At the DFT-r2SCAN level, a copper dopant on a cobalt site in LaCoAs2 [C2/m, #12] (substitution level 1/8) (remark: doubtful: the cells may differ in a second way, such as a distortion that only some of them made, so their differences needn't come from the stated change) shows a density of states within about 0.4 eV of the Fermi energy of 0.539 states/eV per atom, a spin polarization near the Fermi level of -5.90 % and a M_tot per cell of 8.69 μB.